First-principles data

Task: estimate the SevenNet-0 (machine-learned potential) result for Au2BaCa2 (I4/mmm).
Answer: bulk modulus 30 GPa

Q: What does DFT (PBEsol) give for BaBr3I3Pb2 (P-6)?
A: The bulk modulus is 36 GPa.

Task: estimate the PET-OMat-S (machine-learned potential) result for Co7Rh3 (P-6m2).
Answer: bulk modulus 182 GPa

Task: estimate the PET-OMAD-S (machine-learned potential) result for CSiZr3 (Cmcm).
Answer: bulk modulus 137 GPa